| crystal | space group | system | method | remark | ΔE vs. C222 order [meV per atom] |
|---|---|---|---|---|---|
| ordered Hf0.25Ti0.75O2 | #13 | P2/c-type order, 50% pairs of dissimilar atoms | SevenNet-0+D3(BJ) (machine-learned potential) | - | 1.167 |
| Ga2AlP3 (gallium aluminum phosphide) | #20 | - | optB88-vdW | doubtful: it includes the strain energy of another functional's geometry | -0.035 |
| AsIn3P2 | #119 | - | GFN1-xTB (tight binding) | - | 3.855 |
| GeHfO8Si2 | #1 | - | GGA-PBEsol | - | -102.8 |